DFT results

According to HSE06 hybrid DFT, an added N atom (bonded to 2 O at 1.19 to 1.26 Å and 1 Al at 1.98 Å; 5.0 Å into the amorphous Al2O3 from the interface) at an O vacancy with added N (charge +5; 5.0 Å into the amorphous Al2O3 from the interface) in a stack of amorphous InGa3Zn2O8 with an amorphous Al2O3 overlayer (remark: one small model of the interface; includes a wider rearrangement of the stack; atoms move off their sites) has a ground-state intrinsic atomic orbital charge q_IAO of N of 0.36 e.
According to HSE06 hybrid DFT, an N atom (bonded to 1 N at 1.64 Å, 2 Si at 1.77 to 1.82 Å and 1 Ga at 2.06 Å; 2.7 Å from the defect's centre; 1.4 Å into the amorphous Si3N4 from the interface at the metal face (0001) of Al0.25Ga0.75N) at an N dangling bond (backed by two Si and one Ga) (charge +1; 1.3 Å into the amorphous Si3N4 from the interface at the metal face (0001) of Al0.25Ga0.75N) in a stack of Si3N4 on the polar planes of Al0.25Ga0.75N (remark: one small model of the interface; includes a wider rearrangement of the stack) has a ground-state intrinsic atomic orbital charge q_IAO of N of -0.71 e.